First-principles data

We ran DFT (r2SCAN) on interstitial Co in zircon-type HfSiO₄ and found that its nearest-neighbour Co–O distance, charge state +3 is 1.88 Å, its nearest-neighbour Co–O distance, charge state +1 is 1.97 Å, its nearest-neighbour Co–O distance, charge state 0 is 1.91 Å, its nearest-neighbour Co–O distance, charge state -1 is 1.90 Å and its nearest-neighbour Co–O distance, charge state -3 is 1.93 Å. When interstitial Co in hexagonal La2O3 (P-3m1) is calculated with hybrid DFT (HSE06), the nearest-neighbour Co–O distance, charge state +5 is 1.72 Å, the nearest-neighbour Co–O distance, charge state +4 is 1.76 Å, the nearest-neighbour Co–O distance, charge state +3 is 1.91 Å, the nearest-neighbour Co–O distance, charge state +2 is 2.22 Å, the nearest-neighbour Co–O distance, charge state +1 is 2.30 Å and the nearest-neighbour Co–O distance, charge state 0 is 1.77 Å. We ran hybrid DFT (HSE06) on Co on Hf's site in HfO2 (P42/nmc) (remark: this charge state isn't settled) and found that its nearest-neighbour Co–O distance, charge state -2 is 2.05 Å, its Δr(Co) from the lattice site, q = -2 is 0.02 Å, its nearest-neighbour Co–O distance, charge state -4 is 2.02 Å and its Δr(Co) from the lattice site, q = -4 is 1.28 Å.